With r2SCAN meta-GGA, we obtain for Bi(Te) in tetragonal Li8N2Te (I41md) (1 out of 4) (remark: doubtful: the moment doesn't fit the electron count, so bands are partly filled on this k-mesh) a net magnetic moment of the simulation cell (spin only) of 0.680 Bohr magnetons and a maximum atom-resolved spin moment of 0.104 Bohr magnetons.

Calculations on neutral V(I) in orthorhombic TiClI2 (Cmcm) (supercell of 32 atoms) with r2SCAN+D3(BJ)-ATM yield a net magnetic moment of the simulation cell (spin only) of 9 Bohr magnetons and a maximum atom-resolved spin moment of 1.072 Bohr magnetons.

With DFT (PBEsol), we obtain for vanadium substituting for Ti (site 2 of 5) in monoclinic ordered Hf0.5Ti2.5N2O3 (Cm) (1 out of 15) a net magnetic moment of the simulation cell (spin only) of 1 Bohr magnetons and a maximum atom-resolved spin moment of 0.519 Bohr magnetons.

With DFT (PBEsol), we obtain for As(O) in zircon-type VYO4 (1 out of 24) a net magnetic moment of the simulation cell (spin only) of 1 Bohr magnetons and a maximum atom-resolved spin moment of 0.224 Bohr magnetons.